Computed values

Crystal	System	Method	Remark	Result
Ni segregated at the Σ7 (321)[-111] symmetric tilt grain boundary in fcc Cu	Cu substitutional site, 2.6 Å off the boundary plane, 1 solute/0.96 nm²	r²SCAN	this method missed its lab check	E_seg vs. substitutional solute in bulk Cu (E_seg < 0: segregation favored) 0.04 eV
Ge segregant at the Ta-terminated Cu(111)/WC-type TaN(0001) coincidence interface	interfacial solute density of one atom per 0.66 nm², 4:3 surface cells in coincidence at 30°, TaN side strained by -0.6% and -0.6%	r²SCAN	not checked against measurements; an idealized interface, with no sites tried inside the TaN	segregation energy at the most stable site, relative to a substitutional site in bulk Cu (negative = favorable segregation) -0.44 eV
Mo at the Cu/TiN coincidence phase boundary with (111) planes facing each other and N-terminated TiN	interfacial solute density of one atom per 0.66 nm², 4:3 surface cells in coincidence at 30°, TiN side strained by -2.4% and -2.4%	r²SCAN	not checked against measurements; an idealized interface, with no sites tried inside the TiN; the two sides sheared, so it depends on the coverage	segregation energy at the most stable site, relative to a substitutional site in bulk Cu (negative = favorable segregation) -1.62 eV
Y solute at the CSL-matched Cu(111)‖Ru(0001) interface	1 solute per 0.72 nm², 13:12 surface unit cell match, twist angle 16.1°, Ru strain -2.7% and -2.7%	r²SCAN	not checked against measurements; an idealized interface, with no sites tried inside the Ru	segregation energy at the most stable site, relative to a substitutional site in bulk Cu (negative = favorable segregation) -0.87 eV